Calculated properties

crystal & symmetry & case & theory & V/N [Å³ per atom] \\
\hline
Nb6MnMg & Pm-3 & -2.4% uniaxial strain along [111] & PBEsol & 16.7 \\
Rb2MgIBr3 & Immm & at 4.5 GPa & HSE06 & 31.9 \\
Pb6SSe4Te & P3m1, no. 156 & - & PBEsol & 28.7 \\
Ti3InN & Pm-3m, no. 221 & (001) biaxial strain, ε = +2% & PBEsol & 14.5 \\